DFT results

Task: estimate the r2SCAN+SOC result for Nb3Au2 [I4/mmm].
Answer: formation energy -0.22 eV/atom

Q: What does r2SCAN meta-GGA give for Hg2TeS [P4/mmm]?
A: The volume per atom is 25.0 Å³/atom.

Task: estimate the DFT (PBEsol) result for Ir$_2$FeIn [Fm-3m] (on the lattice of MgFeIr2).
Answer: density of states N(E) averaged over approximately E$_F$ ± 0.2 eV 0.833 states/eV per atom, average band velocity magnitude at E$_F$ 2.215 10⁵ m/s, spin polarization near the Fermi level -77.96 %, G$_H$ 76.94 GPa, E$_{VRH}$ 214.5 GPa and elastic modulus C$_{11}$ 375.8 GPa

Q: What does HSE06 hybrid DFT give for Cu$_2$Pt$_3$Ba [P6/mmm] (+1.2% uniaxial strain along [0001])?
A: The density of states N(E) averaged over approximately E$_F$ ± 0.2 eV is 0.214 states/eV per atom, the energy difference ΔE with respect to the unstrained lattice is 1.432 meV/atom and the longitudinal stress in uniaxial tension (+) or compression (−) is 2.128 GPa.

Task: estimate the r2SCAN meta-GGA result for Y$_2$MgSiO$_6$ [R-3].
Answer: average electron effective mass 1.24 mₑ

Q: What does HSE06 hybrid DFT give for IrVSe$_4$ [C2/m]?
A: The calculated electronic band gap is 0.00 eV.

Task: estimate the HSE06 hybrid DFT result for L10 MnPt (+3% biaxial strain in the (100) plane, other dimensions held).
Answer: net magnetic moment μ 0.00 μB per atom

Task: estimate the r2SCAN+D3(BJ) result for HfSSe [C2/m] (at 6 GPa).
Answer: largest Se–ligand distance in the first coordination shell 2.630 angstrom and volume change -11.30 %